r2SCAN+rVV10 predicts that the band of the bend of OH bonded to Hf and In (one mode per cell) at the reacting site after the step Hf-O-H* + InMe3 → Hf-O-InMe2* + CH4 (earlier: HfCl4 binds at O-H and loses Cl as HCl, then H2O replaces the grafted group's Cl with OH, releasing HCl (three times)) on hydroxylated α-cristobalite SiO2(101) (single silanols, 4.9 OH/nm²) (1.6 nm² cell) (remark: the product may have lower forms) has a contribution of the assigned motion to the band of 59 %.